Simulation summary

Formula & Functional & Log10 of the slower surface's coated share \\
\hline
SiMe3(NH2), 200 °C & B3LYP-D3(BJ) energies with OrbMol vibrations in transition-state theory and a hole-coating simulation & -8.69 \\
SiHMe2(NHiPr), 150 °C & B3LYP-D3(BJ) energies with OrbMol vibrations in transition-state theory and a hole-coating simulation & -8.78 \\
GeHMe(NMe2)2, 100 °C & B3LYP-D3(BJ) energies with OrbMol vibrations in transition-state theory and a hole-coating simulation & -9.62 \\
SiMe(NMe2)3, 200 °C & B3LYP-D3(BJ) energies with OrbMol vibrations in transition-state theory and a hole-coating simulation & -10.6 \\
SiH3N(CC(F)(F)F)₂ at 200 °C & B3LYP-D3(BJ) energies with OrbMol vibrations in transition-state theory and a hole-coating simulation & -0.86 \\